At the DFT-HSE06 level, La on Hf's site next to La on Hf's site in monoclinic HfO2 (P21/c) (charge -1, spin 1/2, about C1 symmetry, nucleus: Hf with 7 O at 2.05 to 2.24 Å, 2.15 Å from the atom with the most spin) (remark: this charge is never the stable one; the isotropic part lacks core polarization) shows an isotropic ¹⁷⁷Hf hyperfine coupling a of -18.4 MHz and an axial ¹⁷⁷Hf hyperfine coupling b (A∥ = a + 2b) of -0.66 MHz.
According to RPBE, isolated Ir(ads) on biaxially strained Au(111) (ε = −1.5%, compressive) (remark: the same calculation in r2SCAN+rVV10 missed its lab check on metal adatoms; functionals disagree on its spin) has an adsorption energy from the free atom (negative if bound) of -2.990 eV.
At the transition-state theory on r2SCAN+rVV10 with PBEsol's prefactor level, a single Sn adatom at a close-packed step of Rh(100) (remark: this method missed its lab check on barriers; the program warned about an electronic state; the slab's magnetism may be an artefact) shows a rate per path of hopping along the step's foot (25 °C) of 2500 s⁻¹, a rate per path of hopping along the step's foot (100 °C) of 170000 s⁻¹, a rate per path of hopping along the step's foot (250 °C) of 2e+07 s⁻¹ and a rate per path of hopping along the step's foot (400 °C) of 2.8e+08 s⁻¹.
According to PBEsol on HSE06 geometries, the lanthanum–lanthanum complex (La_{Al}–La_{Al}) in alpha-Al2O3 (#167) (charge +1, spin 1/2, about C1 symmetry, nucleus: La with 10 O at 2.11 to 3.05 Å, part of the defect, 2.64 Å from the atom with the most spin) has a net spin on the atom (in its Voronoi cell) of 0.001 electrons.
At the r2SCAN+rVV10 level, the reaction CoCp(CO)2 → Co(C5H5)(CO)* + CO* (dissociative adsorption) on bare Pd(111) (1.05 nm² cell) (remark: not checked against measurements; r2SCAN+rVV10's magnetism here may be an artefact) shows an adsorption energy before reaction (negative if bound) of -2.87 eV and a reaction energy (from the separated reactants to the product) of -3.37 eV.
According to PBEsol on rescaled r2SCAN geometries, a free-standing 2.27 nm thick (110) film of MoSi2 (I4/mmm) (10 atomic layers, 300 K, current along [1-1-1]) (remark: not checked against measurements) has a ballistic conductance per width of 8.02 G₀/nm, a ballistic conductance per cross-sectional area of 0.275 ×10¹⁵ S/m², a ratio to the bulk's ballistic conductance per area of 1.77 and a ratio to the bulk's conductivity (at the same constant relaxation time) of 1.07.
At the DD-PBE0 level, vacant O site in amorphous In–Sn–Zn oxide (In:Sn:Zn = 4:1:1) (remark: a learned potential made the glass; not checked against measurements; some of its traps are shallow in r2SCAN, and may ionise in a larger cell; leaves out sites that trap nothing; at some sites another trap is over 1 eV lower) shows a standard deviation over sites of the transition level (+2/0) of 0.43 eV, a standard deviation over sites of the transition level (+2/0, after any downhill hop at each charge) of 0.38 eV and a standard deviation over sites of the transition level (+2/0, with both charges kept at one site) of 0.32 eV.
According to DFT-r2SCAN, a Ga atom (bonded to 4 O; 3.72 Å from the defect) at an O vacancy holding one H (charge +1; as H on metal; the missing O was bonded to 2 Ga and 1 Zn; nearest metals Ga at 1.8 Å, Zn at 2.1 Å, Ga at 2.7 Å, Ga at 3.6 Å and Ga at 3.6 Å) in amorphous Ga-Zn oxide (Ga:Zn = 2:1) (remark: not checked against measurements; a learned potential made the glass; without the cell's charged background, about 0.2 eV higher per unit of positive charge; with the core hole its sign may differ) has an initial-state Ga 1s binding-energy shift (relative to its element's mean in the defect-free film) of 0.17 eV and an initial-state Ga 1s binding-energy shift (relative to the same atom without the defect) of 0.54 eV.
According to rev-vdW-DF2, the band of the antisymmetric C-H stretch of CH3 bonded to N (the lower in wavenumber of 2 such; 5 modes per cell) at the reacting site after the step La-O-H* + Hf(NMe2)4 → La-O-Hf(NMe2)3* + HNMe2 (earlier: LaCp3 binds at O-H and loses Cp as CpH, then H2O replaces the grafted group's Cp with OH, releasing CpH (twice)) on Q³ α-cristobalite SiO2(101) surface (4.9 SiOH nm⁻²) (simulation cell of 1.6 nm²) (remark: other bonds also changed, which the equation doesn't show; the product may have lower forms) has a mean length of the stretching bonds of 1.111 Å.
According to r2SCAN+rVV10, monoclinic (P21/c) ZrO2 with Sr on 6.25% of the cation sites and Ta on 12.5% of the cation sites (stress-free, one quasi-random Zr26Ta4Sr2O64 cell) (remark: not checked against measurements) has a Hill bulk modulus of 162 GPa and a Hill shear modulus of 89 GPa.
According to DFT-HSE06, the carbon–magnesium complex (C_{N}–Mg_{Al}) in 2H-AlN (minimum-energy configuration at every charge state) (remark: not checked against measurements) has a change in formation energy at a hydrostatic volume change of -1.5% (charge -1, Fermi level at the valence band top) of 172 meV, a change in formation energy at a hydrostatic volume change of +1.5% (charge -1, Fermi level at the valence band top) of -173 meV, a change in formation energy at -2% biaxial strain in the (001) plane (charge -1, Fermi level at the valence band top) of 690 meV, a change in formation energy at +2% biaxial strain in the (001) plane (charge -1, Fermi level at the valence band top) of -698 meV, a change in formation energy at -1% strain under uniaxial stress along [100] in the most favourable orientation (charge -1, Fermi level at the valence band top) of 126 meV and a change in formation energy at +1% strain under uniaxial stress along [100] in the most favourable orientation (charge -1, Fermi level at the valence band top) of -128 meV.
At the r2SCAN+rVV10 level, isolated Mn(ads) on biaxially strained Cu(111) (ε = −3%, compressive) shows a distance to the nearest Cu atom (at its lowest site) of 2.47 Å, a height above the clean surface's outermost atom (at its lowest site) of 1.97 Å, a Bader charge (at its lowest site) of 0.62 e, a magnitude of its Hirshfeld spin moment (at its lowest site) of 4.88 μB and an energy in the hcp hollow less that in the fcc hollow of 0.012 eV.
According to DD-r2SCAN + one-dimensional multiphonon theory with HSE06 coupling, interstitial C in monoclinic ZrO2 (P21/c) (net spin 0 μB at charge +2 and 1 μB at charge +1) (remark: one charge is never the lowest (negative U); from an extrapolated curve; other routes probably dominate; depends on where the coupling is taken; such values missed their lab check badly, and real capture can be far faster) has a direct multiphonon capture cross-section at 300 K (electron capture at charge +2) of 1.5e-16 cm².
According to PBEsol + non-self-consistent spin-orbit coupling on rescaled r2SCAN geometries, OsAl (#221) (remark: not checked against measurements) has a bulk ballistic conductance per area at 300 K (along [111]) of 1.25 ×10¹⁵ S/m².
According to r2SCAN+rVV10, a Co adatom on Ru(10-10) (remark: this method missed its lab check on metal adatoms; the slab's magnetism may be an artefact) has an adsorption energy from the free atom (negative if bound) of -4.466 eV.
At the rev-vdW-DF2 level, Ir(CH2CCH2)(CO)3 adsorbed on Ir(111) already carrying 6.2 CH3C adsorbates per square nanometre (A = 1.61 nm²) (remark: this method missed its lab check on clean surfaces; an adsorbed state may be short-lived) shows a formation energy (against Ir(s), CH4(g), H2O(g) and H2(g)) of 8.08 eV and a change in adsorption energy from the clean surface (positive if weaker) of 2.07 eV.
According to ωB97M-V/C-PCM//B3LYP-D4, the aqueous cleavage of the Ge-O bond of GeH(GeH3)2-OH (a cluster model of germanium) by OH⁻ (3 further explicit waters, etchant at 1 mol/L, associative path) (remark: this method missed its lab check; the change with temperature is unreliable) has a log10 of the Eyring rate per bond in s⁻¹ (80 °C, 1 mol/L of etchant) of 6.3.
According to a mean-field microkinetic model on optB88-vdW//rev-vdW-DF2 (worse than guessing on published processes), thermal ALD of CuAl2 on Al/Cu-terminated θ-CuAl2(101) from Cu(hfac)(cod), then Al(CH3)3, then H2 (doses: 10 Pa for 2 s then 100 Pa for 10 s then 100 Pa for 10 s, with 5 s purges, cod: 1,5-cyclooctadiene, hfac: hexafluoroacetylacetonate) (remark: this model missed its lab check; the precursor already loosens a ligand as it lands; the model has no sink for the precursor's carbon, so any that stays limits growth; saturation is unsure, as dense layers rebuild the surface; no growth of CuAl2, with solid Al2O3 favoured; that may be false, as this functional puts deposition too far uphill) has a net Al growth per cycle (300 °C) of 0.0088 atoms/nm² and a net Cu growth per cycle (300 °C) of 0.00 atoms/nm².
According to DFT-HSE06, the aluminum–magnesium complex (Al_{Si}–Mg_{Si}) in β-Si3N4 (charge 0, spin 1/2, about C1 symmetry, nucleus: Si with 4 N at 1.72 to 1.74 Å, 1.73 Å from the atom with the most spin, mean of 2 alike) has a net spin on the atom (in its Voronoi cell) of -0.002 electrons, a net s spin on the atom (in its PAW sphere) of -0.003 electrons, a net p spin on the atom (in its PAW sphere) of -0.008 electrons and a net d spin on the atom (in its PAW sphere) of 0.005 electrons.
At the r2SCAN+rVV10//rev-vdW-DF2 level, the splitting of adsorbed CH2CH into adsorbed C2H2 and one hydrogen adatom on the silicon-terminated (210) face of HfSi (axis lengths b < c < a) (remark: not checked against measurements) shows a reaction energy (each species adsorbed separately) of 0.26 eV.
According to LC-ωPBE-D3(BJ)/SMD//B3LYP-D4, the aqueous cleavage of the Si-H bond of SiH2(SiH3)-H (a cluster model of silicon) by HF2⁻ with NH4⁺ (3 further explicit waters, etchant at 1 mol/L, its parts already together, associative path) (remark: this method missed its lab check) has a Gibbs energy barrier at 25 °C (largest rise from the reactants or any minimum reached first) of 79.1 kJ/mol and a log10 of the Eyring rate per bond in s⁻¹ (25 °C, 1 mol/L of preassociated etchant) of -1.1.
According to LAK on r2SCAN geometries, an O atom (bonded to 2 In and 2 Ga; to 1 In and 2 Ga without the defect; 3.38 Å from the defect) at interstitial H (charge -1; as a hydroxyl; nearest metals Zn at 2.5 Å, In at 2.6 Å, In at 2.6 Å, Ga at 2.6 Å and In at 2.9 Å) in amorphous mixed oxide of indium, gallium and zinc in the atomic proportions 3:1:1 (remark: such values missed their lab check; a learned potential made the glass; metals trap two of the electrons, and in HSE06 such forms are almost never as stable as charge +1; includes a lasting rearrangement of the glass; the sign means little, as η is near 1) has a quadrupole coupling C_Q of ¹⁷O of 3.82 MHz.
At the DFT-r2SCAN level, a Zn atom (bonded to 4 O; 2.98 Å from the defect) at interstitial H (charge -1; as H on metal; nearest metals Ga at 1.6 Å, Zn at 2.1 Å, Ga at 2.9 Å, Zn at 3.0 Å and Zn at 3.3 Å) in amorphous gallium zinc oxide with an atomic Ga:Zn ratio of 1:1 (remark: not checked against measurements; a learned potential made the glass; usually not the lowest form at this charge; without the cell's charged background, about 0.2 eV higher per unit of positive charge; with the core hole its sign may differ) shows an initial-state Zn 1s binding-energy shift (relative to its element's mean in the defect-free film) of -0.04 eV and an initial-state Zn 1s binding-energy shift (relative to the same atom without the defect) of -0.01 eV.
At the DFT-r2SCAN level, a Ga atom (bonded to 4 O; 2.47 Å from the defect) at interstitial H (charge +1; as a hydroxyl; nearest metals Ga at 2.5 Å, In at 2.7 Å, Zn at 2.8 Å, Ga at 3.1 Å and In at 3.1 Å) in amorphous mixed oxide of indium, gallium and zinc in the atomic proportions 3:2:1 (remark: such values missed their lab check; a learned potential made the glass; includes a lasting rearrangement of the glass) shows a quadrupole coupling C_Q of ⁷¹Ga of -11.8 MHz and a field-gradient asymmetry η of 0.81.